the δ′-SrSiO3 (001) surface was studied in r2SCAN+rVV10, where its semilocal ionisation energy equals 6.74 eV and its semilocal electron affinity equals 1.27 eV.
Within r2SCAN+rVV10, the MgGa2SnN4 (010) surface (space group Pc, no. 7) is found to have a semilocal ionisation energy of 5.48 eV and a semilocal electron affinity of 3.70 eV.